compound, symmetry, case, theory, remark, result
In2AlPSb2, Imm2, "(010) surface, 8.8 Å film", PBEsol, -, mean NN distance 2.612 Å; slab thickness between the outermost nuclei 7.392 Å; separation of the closest pair of atoms 2.453 Å
AuCuCd2Pb2 (110) surface, F222, 9.5 Å thick, PBE, -, mean NN distance 2.733 Å; slab thickness between the outermost nuclei 8.939 Å; separation of the closest pair of atoms 2.600 Å
YPdGe (110) surface, F-43m, 11.4 Å thick, PBE, -, mean NN distance 2.676 Å; slab thickness between the outermost nuclei 9.078 Å; separation of the closest pair of atoms 2.564 Å
Sr2HfRuO6 (100) surface, I4/m, 11.2 Å thick, PBEsol, -, mean NN distance 2.064 Å; slab thickness between the outermost nuclei 10.53 Å; separation of the closest pair of atoms 1.817 Å
PtNiSi2 (010) surface, Pmc21, 5.9 Å thick, PBE, -, mean NN distance 2.325 Å; slab thickness between the outermost nuclei 4.609 Å; separation of the closest pair of atoms 2.300 Å
LuYPCl (11-20) surface, R3m, 5.9 Å thick, PBEsol, -, mean NN distance 2.658 Å; slab thickness between the outermost nuclei 4.192 Å; separation of the closest pair of atoms 2.580 Å
Hf2ZrS6, C2/m, "sheet, 1 layer", PBE+D3(BJ), -, mean NN distance 2.542 Å; out-of-plane distance between the outermost atoms 2.918 Å; length of lattice vector a 3.623 Å; b 18.82 Å
ramsdellite MnO2, Pnma, "(001) surface, 9.2 Å film", PBEsol, not the ground state, mean NN distance 1.854 Å; slab thickness between the outermost nuclei 8.798 Å; separation of the closest pair of atoms 1.772 Å
NbTiGe2 (010) surface, Cmmm, 7.2 Å thick, PBE, -, mean NN distance 2.637 Å; slab thickness between the outermost nuclei 4.833 Å; separation of the closest pair of atoms 2.624 Å
Ti3MoN2 (010) surface, Imm2, 8.4 Å thick, PBE, -, mean NN distance 2.024 Å; slab thickness between the outermost nuclei 6.535 Å; separation of the closest pair of atoms 1.963 Å
tetragonal strontium tungstate (001) surface, -, 8.9 Å thick, PBEsol, -, mean NN distance 1.907 Å; slab thickness between the outermost nuclei 7.736 Å; separation of the closest pair of atoms 1.762 Å
HfMoCN (11-20) surface, P3m1, 7.5 Å thick, PBE, -, mean NN distance 2.110 Å; slab thickness between the outermost nuclei 6.119 Å; separation of the closest pair of atoms 1.989 Å
TiCrC2 (11-20) surface, R-3m, 4.4 Å thick, PBEsol, doubtful, mean NN distance 1.968 Å; slab thickness between the outermost nuclei 3.041 Å; separation of the closest pair of atoms 1.907 Å
HfTiO4, P-421m, "(001) surface, 6.2 Å film", PBEsol, -, mean NN distance 1.845 Å; slab thickness between the outermost nuclei 4.840 Å; separation of the closest pair of atoms 1.795 Å
In2AgSn, P4/mmm, "(110) surface, 7.0 Å film", PBE, -, mean NN distance 3.070 Å; slab thickness between the outermost nuclei 5.091 Å; separation of the closest pair of atoms 2.913 Å
wurtzite CuCl, P63mc, "(11-20) surface, 7.6 Å film", PBE, -, mean NN distance 2.267 Å; slab thickness between the outermost nuclei 5.997 Å; separation of the closest pair of atoms 2.234 Å